Within PBEsol, β-trisilicon tetranitride is found to have an electron effective mass of 0.49 m0. When Si3N4 (amorphous) is measured, the electron mass is 0.5 m_e (film, approximate value).